Computed values

crystal  space group  case  theory  electronic DOS in a window of about ±0.2 eV centered on the Fermi energy [states/eV per atom]
Np(001) surface  Pnma  8.3 Å thick  DFT-r2SCAN  2.539
ZrRhCuSi2  I-4m2  (100) surface, 7.5 Å film  DFT-PBEsol  0.720
In<sub>3</sub>SbTe<sub>2</sub>(100) surface  Immm  8.6 Å thick  r²SCAN+SOC  0.259
Ca<sub>5</sub>Pd<sub>2</sub>(001) surface  C2/c  3.8 Å thick  r²SCAN+D3(BJ)-ATM  0.541